Calculated properties

wurtzite AlN in P63mc, B on Al's site next to a vacancy of N, charge 0, spin 1/2, about Cs symmetry, nucleus: Al with 4 N at 1.88 to 1.91 Å, 2.87 Å from the atom with the most spin, mean of 2 alike, the higher in isotropic coupling's size of 2 such by r2SCAN on HSE06 geometries => aluminum-27 nuclear quadrupole coupling eQV_zz/h 1.70 MHz, N↑ − N↓ in the atom's Voronoi cell 0.017 electrons
α-aluminum oxide in #167, Ru(Al) defect, charge +2, spin 3/2, about C3 symmetry, nucleus: Al with 6 O at 1.80 to 2.06 Å, 2.88 Å from the atom with the most spin, mean of 3 alike by PBEsol on HSE06 geometries => aluminum-27 nuclear quadrupole coupling eQV_zz/h -3.30 MHz, N↑ − N↓ in the atom's Voronoi cell 0.005 electrons